DFT results

HISS run on O_S near the amorphous HfO2/MoS2 monolayer heterointerface, 2.1 Å into the monolayer MoS2 from interface 1, at a site bonded to 3 Mo (remark: one site in one model; shallow levels aren't counted) finished: stable charge state q for all Fermi levels in the gap of the MoS2 monolayer = 0.00 e